Within ωB97M-V//r2SCAN+rVV10, the reaction [C4H9O3P]H* + MoO2Cl2 → [C4H9O3P]MoO2Cl* + HCl at a full inhibitor layer of butylphosphonic acid (bound by BuPO3H2 + OH* → PC4H10O3* + H2O; 3.4 per nm²) on amorphous TiO<sub>2</sub> with 4.1 OH/nm² (1.46 nm² cell) (remark: not checked against measurements; from a constrained structure, not a true saddle; one patch of a glass that a learned potential made; the products lie above the transition state) is found to have a TS energy relative to separated reactants of -0.32 eV. Within rev-vdW-DF2//r2SCAN+rVV10, the reaction Mo(CO)6 → Mo(CO)6* (between the inhibitors) at a full inhibitor layer of 2,2,6,6-tetramethyl-3,5-heptanedione (enol) (bound by Hthd → C11H19O2* + ½ H2; 1.3 per nm²) on bare Mo(110) (1.54 nm² cell) (remark: not checked against measurements; the top may be a constrained point on the way into the layer) is found to have a TS energy relative to separated reactants of -0.17 eV and a reaction barrier from the adsorbed state of 0.17 eV. Within rev-vdW-DF2//r2SCAN+rVV10, the reaction N-H* + Ru(tmm)(CO)3 → N-Ru(CO)3(tmm·H)* (Ru(tmm)(CO)3 = tricarbonyl(trimethylenemethane)ruthenium) at a full inhibitor layer of dichlorodimethylsilane (bound by SiMe2Cl2 + H* → SiC2H6Cl* + HCl; 2.6 per nm²) on amorphous Si<sub>3</sub>N<sub>4</sub>, surface groups: 4.3 NH<sub>2</sub>/nm² + 4.3 NH/nm² (1.16 nm² cell) (remark: not checked against measurements; from a constrained structure, not a true saddle; its edge-sharing tetrahedra may be unusually reactive; one patch of a glass that a learned potential made; the slab has a lower form) is found to have a TS energy relative to separated reactants of 2.24 eV, a reaction barrier from the adsorbed state of 2.73 eV and a transition-state energy difference between the inhibited and uninhibited surfaces (inhibited − uninhibited, each at its best site) of 1.85 eV. Within rev-vdW-DF2//r2SCAN+rVV10, the reaction [C4H9S]* + HfCp2Cl2 → Cl* + [C4H9S]Hf(C5H5)2Cl (HfCp2Cl2 = dichlorobis(cyclopentadienyl)hafnium) at a full inhibitor layer of butanethiol (bound by BuSH + OH* → C4H9S* + H2O; 3.3 per nm²), less one molecule per cell, on amorphous HfO<sub>2</sub> with 6.7 OH/nm² (1.19 nm² cell) (remark: not checked against measurements; from a constrained structure, not a true saddle; one patch of a glass that a learned potential made; the constraint may raise the top; the products lie above the transition state) is found to have a TS energy relative to separated reactants of 0.30 eV. The reaction O-H* + MoCl5 → O-MoCl4* + HCl at a full inhibitor layer of (dimethylamino)trimethylsilane (bound by SiMe3(NMe2) + H* → SiC3H9* + C2H7N; 2.5 per nm²), less one molecule per cell, on a-Si<sub>2</sub>N<sub>2</sub>O (NH<sub>2</sub>: 1.7 nm⁻², OH: 3.4 nm⁻², NH: 3.4 nm⁻²) (1.18 nm² cell) was studied in rev-vdW-DF2//r2SCAN+rVV10 (remark: not checked against measurements; an unconfirmed saddle; its edge-sharing tetrahedra may be unusually reactive; one patch of a glass that a learned potential made; the slab has a lower form), where its TS energy relative to separated reactants equals 0.00 eV, its reaction barrier from the adsorbed state equals 0.61 eV and its transition-state energy difference between the inhibited and uninhibited surfaces (inhibited − uninhibited, each at its best site) equals 0.72 eV. Within RPBE//r2SCAN+rVV10, the reaction MoCl5 → MoCl4* + Cl* on clean (111) surface of platinum (1.07 nm² cell) (remark: r2SCAN+rVV10 missed its lab check on barriers; its electronic state is in doubt) is found to have a TS energy relative to separated reactants of -0.34 eV. Within rev-vdW-DF2//r2SCAN+rVV10, the reaction O-H* + MoOCl4 → O-MoOCl3* + HCl at a full inhibitor layer of trimethoxy(propyl)silane (bound by Si(nPr)(OMe)3 + H* → SiC5H13O2* + CH4O; 2.8 per nm²) on amorphous SiO<sub>2</sub> with 4.1 OH/nm² (1.45 nm² cell) (remark: not checked against measurements; one patch of a glass that a learned potential made; the slab has a lower form) is found to have a TS energy relative to separated reactants of 2.58 eV, a reaction barrier from the adsorbed state of 3.06 eV, a transition-state energy difference between the inhibited and uninhibited surfaces (inhibited − uninhibited, each at its best site) of 2.87 eV, an energy of the adsorbed products relative to the separated reactants of 2.22 eV and an overall reaction energy, separated reactants to separated products of 1.40 eV. The reaction Zr-O + H2 → Zr-H + H-O of one molecule with one Zr-O bond in amorphous ZrO2 (at one 2.13 Å bond picked as typical, with the attacked Zr bonded to 6 O, and the leaving O to 3 Zr at angles of 110° and 143° to the bond) was studied in PBE0-D3(BJ) on r2SCAN+rVV10 geometries (remark: barely checked against measurements; a learned potential made the glass; other bonds change too; probably about 0.2 eV too low, to judge by coupled cluster on molecules; the search is unsure in glasses with a metal; the attacked bond doesn't fully break), where its TS energy (relative to the isolated molecule and bare glass) equals 2.12 eV and its E<sub>act</sub> with respect to the molecule's most favorable state next to the bond equals 0.69 eV. Within r2SCAN+rVV10, the reaction [C4H9S]* + HfCp2Cl2 → Cl* + [C4H9S]Hf(C5H5)2Cl (HfCp2Cl2 = dichlorobis(cyclopentadienyl)hafnium) at a full inhibitor layer of butanethiol (bound by BuSH → C4H9S* + ½ H2; 6.1 per nm²) on clean (111) surface of copper (1.48 nm² cell) (remark: not checked against measurements; a structure isn't fully relaxed; an inhibitor lifts off the surface, over an unknown barrier; from a constrained structure, not a true saddle; its electronic state is in doubt) is found to have a TS energy relative to separated reactants of 2.71 eV and a reaction barrier from the adsorbed state of 3.16 eV. The reaction TiCl4 → TiCl4* (between the inhibitors) at a full inhibitor layer of acetylacetone (enol) (bound by Hacac → C5H7O2* + ½ H2; 3.4 per nm²), less one molecule per cell, on clean TiN(100) (1.78 nm² cell) was studied in r2SCAN+rVV10 (remark: not checked against measurements; the top may be a constrained point on the way into the layer), where its TS energy relative to separated reactants equals -1.14 eV. The reaction Hf(OtBu)4 → C16H35HfO4* + H* (by C-H scission; Hf(OtBu)4 = tetrakis(tert-butoxo)hafnium) at a full inhibitor layer of bis(dimethylamino)dimethylsilane (bound by SiMe2(NMe2)2 → SiC4H12N* + C2H6N*; 1.3 per nm²), less one molecule per cell, on clean (110) surface of tungsten (1.48 nm² cell) was studied in r2SCAN+rVV10 (remark: not checked against measurements), where its TS energy relative to separated reactants equals -0.57 eV, its transition-state energy difference between the inhibited and uninhibited surfaces (inhibited − uninhibited, each at its best site) equals 2.34 eV and its energy of the adsorbed products relative to the separated reactants equals -1.95 eV. Within rev-vdW-DF2//r2SCAN+rVV10, the reaction SiH2Cl2 → SiH2Cl* + Cl* on bare Si0.5Ge0.5(100), with buckled dimers (p(2×2)) (1.22 nm² cell) (remark: r2SCAN+rVV10 missed its lab check on barriers; a lower path may exist; one random arrangement of the alloy) is found to have a TS energy relative to separated reactants of -0.22 eV.